First-principles data

crystal  symmetry  case  method  remark  result
InVO₄-V  -  +1.5% biaxial strain in the (100) plane  HSE12s  -  theoretical minimum vertical band gap 3.221 eV
hR24-WB3  R-3m  -  LDA  -  E_form -0.34 eV per atom
cubic intermetallic MoFe₂Al  Fm3̄m, cubic  -  PBEsol  not the ground state; without LO-TO splitting  ω_max(Γ) 356 cm^-1
tetragonal strontium calcium bismuth oxide (Sr₃Ca₂Bi₂O₂)  P4̄m2, tetragonal  -  MACE-MPA-0 (machine-learned potential)  doubtful: the cell and its end members may not have kept one structure  ΔE_mix vs. P4/mmm Sr₅Bi₂O₂ and P4/mmm Ca₅Bi₂O₂ 26.31 meV per atom